{"compound": "ScNi2", "space_group": "Fd-3m", "system": "-1% uniaxial strain along [001]", "method": "PBEsol", "calculated band gap [eV]": 0.00}
{"compound": "beta1-Cu3Al", "space_group": "Fm-3m", "system": "+1.5% biaxial strain in the (110) plane, other dimensions held", "method": "r2SCAN", "calculated band gap [eV]": 0.00}
{"compound": "CrMn3P4", "space_group": "Pm", "method": "HISS", "calculated band gap [eV]": 0.00}
{"compound": "AsBaFZn", "space_group": "P4/nmm", "method": "GW (G₀W₀@r2SCAN)", "calculated band gap [eV]": 1.16}
{"compound": "Ti4VIn3", "space_group": "I4/mmm", "system": "+1% uniaxial strain along [100]", "method": "r2SCAN", "calculated band gap [eV]": 0.00}
{"compound": "LaCdPO", "space_group": "R-3m", "method": "WC", "calculated band gap [eV]": 1.39}
{"compound": "At2ClLa", "space_group": "R3m", "system": "(0001) in-plane biaxial strain of +3%", "method": "r2SCAN+SOC", "calculated band gap [eV]": 1.60}
{"compound": "C6H12N2O4", "space_group": "P-1", "method": "HSE06+D3", "calculated band gap [eV]": 4.78}
{"compound": "Cl2HfI4Zr", "space_group": "C2", "system": "biaxially strained by +2% in the (001) plane, cell otherwise fixed", "method": "HSE06+D3(BJ)", "calculated band gap [eV]": 0.59}
{"compound": "CuMoO4", "space_group": "Cmmm", "method": "HSE06", "remark": "doubtful", "calculated band gap [eV]": 1.41}
{"compound": "K3SbO4", "space_group": "Imm2", "method": "HSE06", "calculated band gap [eV]": 3.91}
{"compound": "Cu2GeS2Te2Zn", "space_group": "C2", "system": "biaxially strained by +2.4% in the (001) plane, cell otherwise fixed", "method": "HSE06", "calculated band gap [eV]": 0.96}
{"compound": "AgCuSe4Y2", "space_group": "Pm", "system": "(001) in-plane biaxial strain of +2.4%", "method": "PBEsol", "calculated band gap [eV]": 1.06}
{"compound": "CoCuPt4Ru2", "space_group": "C222", "method": "HSE06", "calculated band gap [eV]": 0.00}
{"compound": "chalcopyrite AgAlSe2", "space_group": "I-42d", "system": "+1.6% strain along the [110] axis, no transverse cell relaxation", "method": "r2SCAN", "calculated band gap [eV]": 1.73, "experimental value": "unstrained AgAlSe2 (chalcopyrite, I-42d): band gap = 2.55 eV"}
{"compound": "VRhAu", "space_group": "I4mm", "method": "r2SCAN", "calculated band gap [eV]": 0.00}